Computed values

Q: What does r²SCAN+rVV10 give for one H2O molecule on free-standing graphene with a six-atom hole (one ring) whose 6 rim atoms are replaced by N (remark: r2SCAN+rVV10 missed its lab check on the few such cases measured; may not be converged; one such state, which may not be the lowest)?
A: The energy relative to the free gas (dissociated and chemisorbed) is 0.039 eV.